Computed values

r²SCAN run on Li4CdAl3 (P-4m2) finished: mean Bader charge (Li) = 0.85 e, mean Bader charge (Cd) = -1.46 e, mean Bader charge (Al) = -0.64 e
r²SCAN run on tetragonal Ni2PtGa (#123) finished: interband ε2 (0.5 eV) = 31, interband ε2 (0.75 eV) = 60, interband ε2 (1 eV) = 52, interband ε2 (1.25 eV) = 46, interband ε2 (1.5 eV) = 43, interband ε2 (2 eV) = 30
r2SCAN+U+rVV10 run on trigonal TlCoAsCl6 (#149) finished: sizes of spin moments (with spin-orbit coupling, Co) = 2.67 μB, net spin moment (with spin-orbit coupling) = 3.00 μB per formula unit
r²SCAN run on tetragonal LaAlSn2 (#123) finished: interband ε2 (3 eV) = 11, interband ε2 (5 eV) = 6.9
r²SCAN run on Th(AsO4)F (C2/m) finished: electron effective mass = 1.40 electron masses
r²SCAN run on monoclinic FePt2 (#12) finished: electrons per atom (filled shells, Fe 3d) = 6.5, band centre from the Fermi level (filled shells, Fe 3d) = -3.55 eV, electrons per atom (filled shells, Pt 5d) = 9.0, band centre from the Fermi level (filled shells, Pt 5d) = -3.55 eV
r²SCAN run on Zr2NbAu (P4/mmm) finished: formation energy = -0.3 eV per atom
HSE06 run on SrCu2CdF8 (I-4) finished: calculated band gap = 5.0 eV
r2SCAN+rVV10 run on tetragonal CsRb2AuO (#123) finished: reflectance (450 nm) = 14 %, reflectance (550 nm) = 12 %, reflectance (633 nm) = 11 %, reflectance (650 nm) = 11 %
r²SCAN run on tetragonal LaAu2GaAl (#129) finished: bulk modulus = 103 GPa
r²SCAN run on AcCdIO6 (P312) finished: r2SCAN gap without the coupling = 2.76 eV
r²SCAN run on hexagonal BaCaPd8B2 (#191) finished: interband ε2 (3 eV) = 11, interband ε2 (5 eV) = 4.6
r2SCAN+rVV10 run on α-NaOH finished: calculated least direct gap = 3.72 eV
r²SCAN run on In2Sn (Fm-3m) finished: volume = 31 Å³ per atom
r²SCAN run on orthorhombic SrCaInN (#63) finished: mean interband ε2 from 800 to 2500 nm = 12
r²SCAN run on Lu2HgS4 (Fd-3m) finished: field gradient Vzz (Lu) = -1.17 ×10²¹ V/m², field gradient's asymmetry (Lu) = 0.00, quadrupole coupling size (Lu) = 98.8 MHz, highest NQR line (Lu) = 21.2 MHz, field gradient Vzz (Hg) = 0.00 ×10²¹ V/m², field gradient Vzz (S) = 7.89 ×10²¹ V/m²